{"compound": "Cr8BC3", "space_group": "C2", "method": "GGA-PBEsol", "density of states within about 0.4 eV of the Fermi level [states/eV per atom]": 0.777, "energy of mixing from Cr2B and Cr2C in the Fddd structure [meV/atom]": -13.00}
{"compound": "TiPd2", "space_group": "I4/mmm", "system": "Sn substituting for Pd, 1 in 18", "method": "GGA-PBEsol", "density of states within about 0.4 eV of the Fermi level [states/eV per atom]": 0.575}
{"compound": "orthorhombic Ir5RhAl6", "space_group": "Cmmm", "system": "neutral Rh antisite on the Ir site (site 2 of 3), simulation box of 36 atoms", "method": "HSE", "density of states within about 0.4 eV of the Fermi level [states/eV per atom]": 0.190}
{"compound": "monoclinic BaPt2Sb2", "space_group": "C2/m", "method": "BLYP", "density of states within about 0.4 eV of the Fermi level [states/eV per atom]": 0.512}
{"compound": "orthorhombic Ti3WSi8", "space_group": "C222", "method": "LDA", "density of states within about 0.4 eV of the Fermi level [states/eV per atom]": 0.344}
{"compound": "orthorhombic Ti3SnN", "space_group": "Cmcm", "system": "neutral Sn vacancy defect, simulation box of 30 atoms", "method": "GGA-PBEsol", "density of states within about 0.4 eV of the Fermi level [states/eV per atom]": 0.706}
{"compound": "tetragonal NiAl2O4", "space_group": "I41/amd", "method": "r²SCAN-L", "density of states within about 0.4 eV of the Fermi level [states/eV per atom]": 0.424, "spin polarisation near the Fermi level [%]": -100, "largest spin moment on one atom [μB]": 1.600}
{"compound": "HfPd5Cu2", "space_group": "C2/m", "system": "neutral Pd vacancy (next to 4 Hf and 8 Pd), 32-atom cell", "method": "optPBE-vdW", "density of states within about 0.4 eV of the Fermi level [states/eV per atom]": 0.305}
{"compound": "hexagonal Hf3Zr3CoSb2", "space_group": "P-62m", "method": "HISS", "density of states within about 0.4 eV of the Fermi level [states/eV per atom]": 0.476}
{"compound": "orthorhombic VMoPtNi", "space_group": "Pmmm", "system": "Nb at the vanadium position, on 1 of 8 sublattice sites", "method": "r²SCAN", "density of states within about 0.4 eV of the Fermi level [states/eV per atom]": 0.822}
{"compound": "tetragonal Y2RhPd", "space_group": "P4/mmm", "system": "Li at the Pd position, on 1 of 8 sublattice sites", "method": "HSE", "density of states within about 0.4 eV of the Fermi level [states/eV per atom]": 0.479}
{"compound": "Y2Co2Ga", "space_group": "P4/mbm", "method": "HSE", "density of states within about 0.4 eV of the Fermi level [states/eV per atom]": 0.492, "spin polarisation near the Fermi level [%]": -17.33, "largest spin moment on one atom [μB]": 1.628}
{"compound": "tetragonal Sr2RhPt3Si4", "space_group": "P-4m2", "system": "neutral Pt vacancy defect (4-fold site), simulation box of 30 atoms", "method": "HSE", "density of states within about 0.4 eV of the Fermi level [states/eV per atom]": 0.372}
{"compound": "rhombohedral MgB", "space_group": "R-3m", "system": "neutral B self-interstitial, simulation box of 52 atoms", "method": "HSE", "density of states within about 0.4 eV of the Fermi level [states/eV per atom]": 0.170}
{"compound": "orthorhombic Mg2LaPd", "space_group": "Cmcm", "method": "PBEsol+SOC", "density of states within about 0.4 eV of the Fermi level [states/eV per atom]": 0.580}
{"compound": "Zr4Mo4CN7", "space_group": "Pm", "system": "neutral Mo vacancy (site 3 of 4), 32-atom cell", "method": "r²SCAN+SOC", "density of states within about 0.4 eV of the Fermi level [states/eV per atom]": 0.356}
{"compound": "cubic Hf3VC4", "space_group": "Pm-3m", "method": "r²SCAN", "density of states within about 0.4 eV of the Fermi level [states/eV per atom]": 0.331}
{"compound": "tetragonal ZrTi2PdO", "space_group": "I4/mcm", "system": "neutral Zr antisite on the Ti site, simulation box of 30 atoms", "method": "SCAN+rVV10", "density of states within about 0.4 eV of the Fermi level [states/eV per atom]": 0.741}
{"compound": "orthorhombic Y2RuNiGa4", "space_group": "Amm2", "method": "HSE12s", "density of states within about 0.4 eV of the Fermi level [states/eV per atom]": 0.506}
{"compound": "Pd3B", "space_group": "Pnma", "system": "Co substituting for Pd (14-fold site), 1 in 24", "method": "r²SCAN", "density of states within about 0.4 eV of the Fermi level [states/eV per atom]": 0.370, "spin polarisation near the Fermi level [%]": -4.87, "net spin moment of the cell [μB]": 1.917, "largest spin moment on one atom [μB]": 1.883}
{"compound": "cubic Co4InO8", "space_group": "F-43m", "method": "GGA-PBEsol", "density of states within about 0.4 eV of the Fermi level [states/eV per atom]": 0.863, "spin polarisation near the Fermi level [%]": -30.26, "largest spin moment on one atom [μB]": 0.200}
{"compound": "tetragonal VPd2Au2", "space_group": "I4/mmm", "system": "neutral Pd vacancy defect, simulation box of 25 atoms", "method": "HSEsol", "density of states within about 0.4 eV of the Fermi level [states/eV per atom]": 0.485}
{"compound": "Sr3Ag2Zn2P4", "space_group": "P-3m1", "system": "Si substituting for P (4-fold site), 1 in 16", "method": "vdW-DF2", "density of states within about 0.4 eV of the Fermi level [states/eV per atom]": 0.127}
{"compound": "orthorhombic Ti5Ge3", "space_group": "Fmmm", "method": "MS-PBEl", "density of states within about 0.4 eV of the Fermi level [states/eV per atom]": 0.999}